Computed values

We ran r2SCAN and HSE06 on Gd$_5$Y$_3$O$_{12}$ (I2$_1$2$_1$2$_1$) and found that its elastic stiffness constant C$_{11}$ is 211 GPa, its elastic stiffness constant C$_{12}$ is 110 GPa, its elastic stiffness constant C$_{13}$ is 110 GPa, its elastic stiffness constant C$_{22}$ is 213 GPa, its elastic stiffness constant C$_{23}$ is 110 GPa and its elastic stiffness constant C$_{33}$ is 213 GPa.